DFT results

## tetragonal ScPd5S (P4/mmm, #123), neutral Sc interstitial, 28-atom cell
MS-B86bl results
near-Fermi-level density of states (DOS, window half-width ≈ 0.4 eV): 0.383 states/eV per atom

## RhCoP (P4/nmm), (100) surface, 14.0 Å film
GGA-PBEsol results
WF: 5.05 eV

## orthorhombic V6Cr4MoIn (Immm, #71)
HSE12s results
remark: doubtful: it includes the strain energy of another functional's geometry
mixing enthalpy with respect to Immm V6Cr5In and Immm V6Mo5In: 23.15 meV atom⁻¹

## MnNi2Cu (I4/mmm)
r²SCAN results
near-Fermi-level density of states (DOS, window half-width ≈ 0.2 eV): 0.524 states/eV per atom
average band velocity magnitude at EF: 4.319 10⁵ m/s
DOS spin polarization near EF: -24.16 %
maximum atom-resolved spin moment: 3.646 Bohr magnetons